DFT results

HSE06 predicts that a substitutional sulfur impurity at the tellurium site (site 1 of 6) in TiMo3Se2Te6 (P3m1, no. 156) (1 in 18) (remark: doubtful: it includes the strain energy of another functional's geometry) has a substitutional energy of -0.78 eV.

GGA-PBEsol gives a substitutional mercury impurity at the copper site in CuH (copper hydride) (P6_3mc, no. 186) (1 in 18) a theoretical occupied-unoccupied gap of 0.000 eV.

r²SCAN predicts that a (111)-oriented surface of Y6Al2N (Fm-3m, no. 225) (5.5 Å film) has a density of states N(E) averaged over approximately EF ± 0.2 eV of 1.215 states/eV per atom.

r²SCAN predicts that Ni3AlZn2Ga (C2/m, no. 12) has a density of states N(E) averaged over approximately EF ± 0.4 eV of 0.461 states/eV per atom and a mixing energy relative to Ni3Zn3Ga and Ni3Al3Ga in the R-3m structure of 8.814 meV per atom.

r²SCAN predicts that a substitutional antimony impurity at the silicon site in Ni3Si (trinickel silicide) (Pm-3m, no. 221) (1 in 8) has a unit-cell parameter a of 3.494 Å, a mean distance between the dopant and its 12 nearest neighbours of 2.546 Å and a relative change in volume per atom of 2.624 %.

LDA (VWN) predicts that ZrTaW4 (P6_3mc, no. 186) has a theoretical bandgap energy of 0.00 eV.

WC gives ZrRuIrAl (F-43m, no. 216) a theoretical occupied-unoccupied gap of 0.070 eV.

r²SCAN gives MgHf2C (R3m, no. 160) a formation energy per atom of -0.55 eV/atom.